{"compound": "B2NSb", "space_group": "P3m1", "system": "at the lattice parameters of B2NAs", "method": "DFT (PBE)", "nearest-neighbor distance averaged over all atoms [angstrom]": 1.697, "average distance from the Sb site to its 4 nearest neighbors [angstrom]": 2.073}
{"compound": "Na5InS4", "space_group": "P2_1/m", "system": "+1.5% biaxial (010) strain at constant perpendicular cell length", "method": "DFT (PBEsol)", "nearest-neighbor distance averaged over all atoms [angstrom]": 2.631, "minimum first-shell distance around In [angstrom]": 2.475, "longest In bond length in the first coordination shell [angstrom]": 2.498}
{"compound": "W2MoO9", "space_group": "Cmmm", "system": "-4.5% biaxial (001) strain at constant perpendicular cell length", "method": "DFT (PBEsol)", "nearest-neighbor distance averaged over all atoms [angstrom]": 1.856, "minimum first-shell distance around W [angstrom]": 1.849, "longest W bond length in the first coordination shell [angstrom]": 1.901}
{"compound": "Ba2TiRuO6", "space_group": "P4/mmm", "system": "-3% biaxial (001) strain at constant perpendicular cell length", "method": "DFT (PBEsol)", "nearest-neighbor distance averaged over all atoms [angstrom]": 2.091, "minimum first-shell distance around Ru [angstrom]": 1.922, "longest Ru bond length in the first coordination shell [angstrom]": 2.023}
{"compound": "barium zirconate", "space_group": "I4/mcm", "system": "at the lattice parameters of SrZrO3", "method": "DFT (PBE)", "nearest-neighbor distance averaged over all atoms [angstrom]": 2.214, "average distance from the Ba site to its 8 nearest neighbors [angstrom]": 2.840}
{"compound": "MnCdO2", "space_group": "P4/mmm", "system": "at the lattice parameters of MgCdO2", "method": "DFT (PBE)", "nearest-neighbor distance averaged over all atoms [angstrom]": 2.290, "average distance from the Mn site to its 6 nearest neighbors [angstrom]": 2.291}
{"compound": "RbAg3O2", "space_group": "P-3m1", "system": "at the lattice parameters of CsAg3O2", "method": "DFT (PBE)", "nearest-neighbor distance averaged over all atoms [angstrom]": 2.356, "average distance from the Rb site to its 18 nearest neighbors [angstrom]": 3.934}
{"compound": "ZrHfS4", "space_group": "R-3m", "system": "on the lattice of ZrTiS4", "method": "r2SCAN meta-GGA", "nearest-neighbor distance averaged over all atoms [angstrom]": 2.514, "average distance from the Hf site to its 8 nearest neighbors [angstrom]": 2.654}
{"compound": "ZrSnS2Se2", "system": "sheet", "method": "r2SCAN meta-GGA", "nearest-neighbor distance averaged over all atoms [angstrom]": 2.617, "z_max − z_min of the atomic positions [angstrom]": 3.196, "a [angstrom]": 3.740, "lattice parameter b [angstrom]": 6.604, "average distance from the Zr site to its 6 nearest neighbors [angstrom]": 2.633}
{"compound": "fluorite-type AuIn2", "method": "DFT (PBEsol)", "nearest-neighbor distance averaged over all atoms [angstrom]": 2.829, "a [angstrom]": 6.532, "average distance from the In site to its 4 nearest neighbors [angstrom]": 2.829, "experimental value": "a = 6.502 Å (fluorite)"}
{"compound": "vanadium disulfide", "system": "sheet", "method": "DFT (PBE)", "nearest-neighbor distance averaged over all atoms [angstrom]": 2.352, "z_max − z_min of the atomic positions [angstrom]": 2.939, "a [angstrom]": 3.181, "average distance from the S site to its 3 nearest neighbors [angstrom]": 2.352}
{"compound": "Ba4PbSn5O15", "space_group": "P4/mmm", "system": "+2% biaxial (001) strain at constant perpendicular cell length", "method": "DFT (PBE)", "nearest-neighbor distance averaged over all atoms [angstrom]": 2.281, "minimum first-shell distance around Sn [angstrom]": 2.047, "longest Sn bond length in the first coordination shell [angstrom]": 2.130}
{"compound": "niobium nitride", "space_group": "Fm-3m", "method": "DFT (PBEsol)", "remark": "doubtful", "nearest-neighbor distance averaged over all atoms [angstrom]": 2.185}
{"compound": "Ni2Co3Al5", "space_group": "P-6m2", "system": "at the lattice parameters of Ru2Co3Al5", "method": "DFT (PBE)", "nearest-neighbor distance averaged over all atoms [angstrom]": 2.551, "average distance from the Ni site to its 12 nearest neighbors [angstrom]": 2.603}
{"compound": "anatase hafnium oxide", "space_group": "I4_1/amd", "system": "[110], [001] shear strain component = +1.2%", "method": "DFT (PBEsol)", "nearest-neighbor distance averaged over all atoms [angstrom]": 2.047, "minimum first-shell distance around O [angstrom]": 2.047, "longest O bond length in the first coordination shell [angstrom]": 2.117}
{"compound": "In3GaAs3Sb", "space_group": "Pmm2", "system": "on the lattice of In3GaP3Sb", "method": "DFT (PBEsol)", "nearest-neighbor distance averaged over all atoms [angstrom]": 2.510, "average distance from the As site to its 4 nearest neighbors [angstrom]": 2.521}
{"compound": "In2GaAlO6", "space_group": "P-6m2", "system": "+3% shear strain between [0001] and [11-20]", "method": "DFT (PBE)", "nearest-neighbor distance averaged over all atoms [angstrom]": 1.981, "minimum first-shell distance around Al [angstrom]": 1.888, "longest Al bond length in the first coordination shell [angstrom]": 1.922}
{"compound": "LaPd2P2", "space_group": "I4/mmm", "system": "on the lattice of LaNi2P2", "method": "DFT (PBE)", "nearest-neighbor distance averaged over all atoms [angstrom]": 2.429, "average distance from the Pd site to its 4 nearest neighbors [angstrom]": 2.411}
{"compound": "HgGaAlO4", "space_group": "R3m", "system": "+3% shear strain between [11-20] and [0001]", "method": "DFT (PBEsol)", "remark": "doubtful: the cells may differ in a second way, such as a distortion that only some of them made, so their differences needn't come from the stated change", "nearest-neighbor distance averaged over all atoms [angstrom]": 1.953, "minimum first-shell distance around Al [angstrom]": 1.969, "longest Al bond length in the first coordination shell [angstrom]": 2.081}
{"compound": "HfSi2N4", "space_group": "P21/m", "system": "on the lattice of GeSi2N4", "method": "DFT (PBEsol)", "nearest-neighbor distance averaged over all atoms [angstrom]": 1.746, "average distance from the Hf site to its 4 nearest neighbors [angstrom]": 1.989}
{"compound": "Na6O2BrI", "space_group": "P4/mmm", "system": "+1% biaxial (100) strain at constant perpendicular cell length", "method": "DFT (PBE)", "nearest-neighbor distance averaged over all atoms [angstrom]": 2.536, "minimum first-shell distance around I [angstrom]": 3.322, "longest I bond length in the first coordination shell [angstrom]": 3.386}
{"compound": "ZrSSe", "system": "sheet", "method": "DFT (PBE)", "nearest-neighbor distance averaged over all atoms [angstrom]": 2.613, "z_max − z_min of the atomic positions [angstrom]": 3.248, "a [angstrom]": 3.736, "lattice parameter b [angstrom]": 6.461, "average distance from the Zr site to its 6 nearest neighbors [angstrom]": 2.636}
{"compound": "wurtzite copper(I) chloride", "space_group": "P6_3mc", "system": "uniaxially strained by +2% along [1-100], zero transverse strain", "method": "DFT (PBE)", "nearest-neighbor distance averaged over all atoms [angstrom]": 2.361, "minimum first-shell distance around Cu [angstrom]": 2.361, "longest Cu bond length in the first coordination shell [angstrom]": 2.378}
{"compound": "hexagonal diamond Si", "space_group": "P63/mmc", "system": "+1% biaxial strain in the (10-10) plane, other dimensions held", "method": "DFT (PBE)", "nearest-neighbor distance averaged over all atoms [angstrom]": 2.372, "minimum first-shell distance around Si [angstrom]": 2.372, "longest Si bond length in the first coordination shell [angstrom]": 2.401}